DFT results

α-Pt2Si, neutral Si_i center, simulation box of 24 atoms by DFT (PBEsol) → density of states within about 0.4 eV of the Fermi level 0.384 states/eV per atom
2H-NbSe2 by rev-vdW-DF2 → density of states within about 0.2 eV of the Fermi level 0.933 states/eV per atom
beta-Si3N4 (0001) surface, 4.4 Å thick layer by PBE0@PBE → electron affinity 3.8 eV; vs measured: Si3N4 (amorphous): electron affinity = 2 eV
FePdSnPb3 (space group C2) by DFT (PBEsol) → density of states within about 0.4 eV of the Fermi level 0.725 states/eV per atom, spin polarisation near the Fermi level -37.18 %, largest spin moment on one atom 2.451 μB, energy of mixing from FePdPb4 and FePdSn4 in the I422 structure 15.72 meV/atom
Mg2Hg2ZnTe5 (010) surface (space group Cm), 9.0 Å thick layer by DFT (PBEsol) → ionization energy 5.3 eV
AgTaS3 (space group Cmcm), Mo_Ta center, site fraction 1/6 by r2SCAN+rVV10 → density of states within about 0.4 eV of the Fermi level 0.119 states/eV per atom
TaWS4 (space group P-3m1), neutral S-on-Ta antisite, 36-atom cell, from the pure elements by PET-MAD-S 1.6 (machine-learned potential) (remark: doubtful: it includes the strain energy of another functional's geometry) → formation energy 5.8 eV
FeTeS (space group Pmn2_1), Bi_Te center, 25% Bi substitution by DFT (PBE) → calculated gap between filled and empty levels 0.000 eV